Calculated properties

Task: estimate the DFT-r2SCAN result for anatase-phase TiO2 (space group I41/amd) with 3.12% of the O atoms replaced by F (1.8×10²¹ cm⁻³) (periodic array of neutral dopants, at the undoped r2SCAN lattice, no spin-orbit coupling) (remark: not checked against measurements).
Answer: Fermi level above the conduction band edge 0.438 eV

Q: What does binary-encounter-Bethe (BEB) theory on G0W0 levels//ωB97X-D3(BJ) give for gaseous Ni(allyl)2 (name: bis(allyl)nickel) (remark: not checked against measurements)?
A: The electron-impact ionization rate coefficient (Maxwellian electrons, kT = 2 eV) is 1.1e-15 m³/s, the electron-impact ionization rate coefficient (Maxwellian electrons, kT = 3 eV) is 6.4e-15 m³/s, the electron-impact ionization rate coefficient (Maxwellian electrons, kT = 5 eV) is 3.4e-14 m³/s and the electron-impact ionization rate coefficient (Maxwellian electrons, kT = 10 eV) is 1.6e-13 m³/s.

Task: estimate the rev-vdW-DF2 result for COOH* on Ir(211) at an acac precoverage of 1.6 nm⁻² (1.82 nm² cell, acac: acetylacetonate) (remark: this method missed its lab check on clean surfaces; the layer has a lower arrangement that the search missed; the search may have missed a lower arrangement of the layer; the clean surface's cell may differ in width).
Answer: change in adsorption energy from the clean surface (positive if weaker) -0.10 eV

Q: What does PBEsol on rescaled r2SCAN geometries give for bromine diffusing interstitially in Ni3Si in Pm-3m (at rest Br takes a site of Si and pushes that atom out) (remark: not checked against measurements; the small cell strains the interstitial, raising its energy; the small cell strains the saddle, raising its energy; reaching this path from the most stable site may cost more)?
A: The migration barrier for diffusion in three dimensions (without zero-point energy) is 0.59 eV and the migration barrier for diffusion in three dimensions (with zero-point energy from r2SCAN) is 0.59 eV.

Task: estimate the HSE06 ΔSCF result for a Zr atom (bonded to 6 O at 2.02 to 2.27 Å; 4.2 Å from the defect's centre; 4.9 Å into the amorphous ZrO2 from the interface) at interstitial H (charge +1; 2.4 Å into the amorphous ZrO2 from the interface) in a stack of amorphous ZrO2 film on amorphous Al2O3 (remark: atoms' shifts narrowly missed their lab check; one small model of the interface).
Answer: core-level Zr 3d binding-energy shift (relative to the same atom without the defect) 0.14 eV

Q: What does ωB97X-D3(BJ) give for gaseous RhH(GeH3)(acac) (acac: acetylacetonate) (remark: a species has a lower, rearranged form)?
A: The dipole moment is 3.06 D.

Q: What does DFT-HSE06 give for a Si dangling bond backed by three C near the nitrided SiO2/4H-SiC interface on the polar faces (0.7 Å into the 4H-SiC from interface 1, the Si face, (0001), of 4H-SiC against nitrided SiO2, total charge 0, reaction: Si-F + H2O → Si-OH + HF) (remark: one path at one site in one model; an end point may not be fully relaxed; not checked against measurements)?
A: The reverse barrier is 1.55 eV.

Q: What does HSE06 on r2SCAN geometries give for a Ga atom (bonded to 5 O at 1.87 to 2.12 Å) in amorphous In-Ga oxide (In:Ga = 1:5) (defect-free, quenched sample 7) (remark: such values missed their lab check; a learned potential made the glass)?
A: The quadrupole coupling C_Q of ⁷¹Ga is 23.7 MHz.

Task: estimate the r2SCAN-D4/SMD//B3LYP-D4 result for Ge–Ge bond scission by OH⁻ in water for the germanium model cluster GeH2(GeH3)–GeH3 (6 further explicit waters, etchant at 1 mol/L, direct path with no adduct) (remark: this method missed its lab check).
Answer: Gibbs energy of the reactant complex relative to the separated reactants (25 °C) 26.8 kJ/mol, Gibbs energy of the intermediate relative to the separated reactants (with the bond broken and a new group on the center, 25 °C) 81.7 kJ/mol, Gibbs energy of the second transition state relative to the separated reactants (H transfer, 25 °C) 95.4 kJ/mol and Gibbs energy of the product complex relative to the separated reactants (25 °C) 35.8 kJ/mol

Task: estimate the rev-vdW-DF2 result for H2* → 2 H* on hfac-precovered Ru(0001) (1.9 hfac nm⁻²) (1.59 nm² cell, hfac: hexafluoroacetylacetonate).
Answer: H-H distance in the transition state (breaking bond) 1.25 Å, magnitude of the transition state's imaginary frequency (rigid slab) 807 cm-1, net Bader charge on the adsorbate in the transition state -0.08 e and zero-point correction to the forward barrier -0.09 eV

Task: estimate the LDA on r2SCAN+rVV10 geometries result for a substrate-free Hf0.5Zr0.5O2 film 5 cation layers thick, cut parallel to the (111) plane of the non-polar Pbcn crystal (indexed on a 4.9 × 5.7 × 5.2 Å cell, Hf and Zr in alternate planes, with 2 H2O taken up on each face per 48 Å² cell) (remark: not checked against measurements; it may have no barrier to the lower form; only metastable).
Answer: energy relative to the bulk monoclinic (P21/c) phase and free H2O at 0 K 219.5 meV per cation

Q: What does TASK on r2SCAN geometries give for Zn-doped AlAs (F-43m, 6.8×10²⁰ cm⁻³, 3.12% of Al sites substituted) (periodic array of neutral dopants, at the undoped r2SCAN lattice, no spin-orbit coupling) (remark: the same calculation in HSE06 missed its lab check)?
A: The theoretical change in the band gap on doping (between the host-like band edges) is -0.054 eV.

Q: What does HISS give for carbon at the nitrogen position in sinoite (N2OSi2) (net spin 1 μB at charge 0 and 0 μB at charge -1) (remark: such barriers missed their lab check, and real ones can be far lower)?
A: The Marcus capture barrier (electron capture at charge 0) is 2.41 eV, the classical capture barrier from the configuration-coordinate curves (hole capture at charge -1) is 1.34 eV and the Marcus capture barrier (hole capture at charge -1) is 1.24 eV.

Task: estimate the HSE06 ΔSCF on r2SCAN+rVV10 geometries result for a surface Ti atom (bonded to F and 4 O, and to O of the adsorbate; 1.8 Å below the adsorbate-free surface's top heavy atom) beside reacted MoO2Cl2 (turned into Cl2FMoO2 (with F from the slab, on F and Ti)) on fluorinated anatase TiO2(101), with 5.2 terminal F and 5.2 bridging F per nm² (coverage 0.86 per nm²) (remark: its lab check passed, but had no case like this; other products may be lower; less sure, as electrons probably drifted into a level that the hole pulls down; less sure for a transition metal in a compound).
Answer: core-level Ti 2p3/2 binding-energy shift (relative to the substrate's own line) 0.28 eV

Q: What does DFT-HSE06 give for zirconium at the aluminum position neighboring nitrogen at the oxygen position in alpha-Al2O3 (charge +1, spin 1/2, about C1 symmetry, nucleus: Al with 5 O at 1.81 to 2.03 Å and 1 N at 1.93 Å, 1.93 Å from the atom with the most spin) (remark: the isotropic part lacks core polarization)?
A: The isotropic ²⁷Al hyperfine coupling a is -23.0 MHz and the axial ²⁷Al hyperfine coupling b (A∥ = a + 2b) is 1.34 MHz.

Task: estimate the DFT-r2SCAN result for iron at the nitrogen position in NTi2 in P42/mnm.
Answer: magnetic moment of Fe 0 μB, relaxation volume 13.2 Å³ and shortest Fe-Ti distance 2.18 Å

Q: What does ωB97M-V//r2SCAN+rVV10 give for AlEt3 adsorbed on bare GaAs(110) (coverage 0.74 per nm², intact) (remark: the same calculation in r2SCAN+rVV10 missed its lab check; partly dissociated, with a bond stretched by over 18%; counts from the monomer, though the vapour can be largely dimers)?
A: The adsorption energy (negative if bound) is -1.63 eV.

Q: What does HSE06 on r2SCAN geometries give for an In atom (with a share of the trapped electrons; neighbours O at 2.11, 2.12, 2.17 and 2.17 Å; nearest metal In at 2.94 Å; 1.87 Å from the defect) at an O vacancy (charge 0; the missing O was bonded to 2 In and 1 Ga; nearest metals In at 1.3 Å, In at 1.9 Å, Ga at 2.6 Å, Zn at 3.1 Å and In at 3.9 Å) in amorphous In-Ga-Zn-O (In:Ga:Zn = 4:1:1) (remark: such values missed their lab check, which had only other elements; a learned potential made the glass)?
A: The quadrupole coupling C_Q of ¹¹⁵In is 174 MHz and the field-gradient asymmetry η is 0.65.

Task: estimate the LC-ωPBE-D3(BJ)/SMD//B3LYP-D4 result for Zn-Te bond breaking by HF(aq) in ZnTe modeled as a Zn(OH)(H2O)2-TeH cluster (3 further explicit waters, etchant at 1 mol/L, a path on which the metal first binds the new group) (remark: this method missed its lab check; the change with temperature is unreliable; a structure keeps a stray imaginary mode; the metal has fewer neighbors than in many solids, so may react far more easily than its film; the metal may hold too few waters; ωB97M-V's barriers on metals are below measured ones).
Answer: log10 of the Eyring rate per bond in s⁻¹ (80 °C, 1 mol/L of etchant) 5.2

Q: What does RPBE on rescaled r2SCAN geometries give for the Pt-O pair (Pt on Ni's site and O off-centre on a vacant Ni site) in NiSi in Pnma (MnP type structure, 96-site supercell, 3.40 Å apart, on lattice sites 4.18 Å apart, sharing 1 host neighbour, O beside 3 Si) (remark: not checked against measurements; may include binding to the vacancy beside O; the interaction reaches far, so further shells and periodic images may matter)?
A: The binding energy (positive if they attract) is 0.099 eV.

Task: estimate the rev-vdW-DF2 result for the reaction Ni(Me-amd)2* + O* → Ni(CH3NC(CH3)NCH2)(Me-amd)* + OH* on Ni(111) (Me-amd: N,N'-dimethylacetamidinate) (remark: this method puts whole depositions too far uphill).
Answer: reaction energy (each species adsorbed separately) 0.00 eV

Task: estimate the PBEsol on HSE06 geometries result for ruthenium at the titanium position in tetragonal O3SrTi in I4/mcm (charge +1, spin 3/2, about C1 symmetry, nucleus: Ti with 6 O at 1.87 to 2.04 Å, 3.93 Å from the atom with the most spin, mean of 3 alike) (remark: some of the distortion may be the host's own).
Answer: net spin on the atom (in its Voronoi cell) 0.011 electrons

Task: estimate the r2SCAN+rVV10 result for polar orthorhombic (Pca21) Hf0.5Zr0.5O2 with Sr on 3.12% of the cation sites, compensating vacancies on 1.56% of the O sites and uncompensated vacancies on 1.56% of the O sites (stress-free, one quasi-random Zr16Hf15SrO62 cell).
Answer: density 8.030 g/cm³ and effective polar phonon frequency 296 cm-1

Task: estimate the DFT-HSE06 result for a substitutional silicon dopant neighboring a substitutional sulfur dopant in C in Fd-3m (charge -1, spin 1/2, about Cs symmetry, nucleus: C with 4 C at 1.50 to 1.57 Å, 1.5 Å from the atom with the most spin).
Answer: principal ¹³C hyperfine value (smallest in size) 34.5 MHz, principal ¹³C hyperfine value (middle in size) 34.7 MHz, principal ¹³C hyperfine value (largest in size) 37.9 MHz and core-polarization part of the isotropic ¹³C hyperfine coupling 2.84 MHz